DFT results

1. aluminum at the Σ19 (116)[1-10] symmetric tilt boundary of body-centered cubic Mo, substituting for Mo 1.9 Å from the boundary plane, one solute atom per 0.61 nm²: r2SCAN (remark: this method missed its lab check) E_seg relative to a substitutional site in bulk Mo (negative if bound) -0.11 eV